We ran r2SCAN-D4//PBE0-D3(BJ) on the gas-phase reaction Ti(iBu)(OMe)3 → Ti(OMe)3 + iBu and found that its bond-breaking enthalpy at 298 K is 225.5 kJ/mol. We ran r2SCAN on r2SCAN+rVV10 geometries on intact adsorbed MgCp2 on bare Rh(111) (coverage 1.01 per nm²) (remark: partly dissociated, with a bond stretched by over 18%; at best metastable, as a reacted form is lower) and found that its Φ_(surface+adsorbate) is 3.83 eV.